First-principles data

- bare Cu(111) versus AlN(0001), with NH₂ on three in four of the top Al atoms and NH₃ on the rest, initial uptake of HfCl4 after the inhibitor acetylacetone (enol) (100 Pa; a full layer wherever it stays), precursor pressure at the surface 10 Pa: transition-state theory on r2SCAN+rVV10 (no better than guessing on published processes) (remark: this method missed its lab check on sticking probabilities; first steps on ideal surfaces, not a film's selectivity; this approach missed its lab check on selectivity; uptake on Cu(111) may be too high) orders of magnitude by which uptake on Cu(111) is faster than on AlN at 150 °C 0.0, orders of magnitude by which uptake on Cu(111) is faster than on AlN at 250 °C 0.0, orders of magnitude by which uptake on Cu(111) is faster than on AlN at 350 °C 0.2